Calculated properties

Calculations on Ru substituting for Ni at the Σ9 (221)[1-10] symmetric tilt grain boundary in CsCl-type NiAl (one solute atom per 0.74 nm²) with DFT-PBEsol (remark: not checked against measurements) yield a segregation energy at the most stable site, relative to a substitutional site in bulk NiAl (negative = favorable segregation) of 0.07 eV.